We ran DD-PBE0 on a peroxide-type STH defect (q = +2) in a-InGaZnO4 (3 K/ps quench) (on atoms within a few Å of an O site at the top of the valence band, originally bonded to Ga at 1.86 Å, Zn at 2.01 Å, Ga at 2.08 Å, Zn at 2.16 Å) (remark: a learned potential made the glass; not checked against measurements, and a related check on crystals missed; one site in one model; includes a lasting rearrangement of the glass) and found that its (+2/0) charge transition level below the CBM is 2.17 eV and its (+2/0) charge transition level above the VBM is 1.33 eV.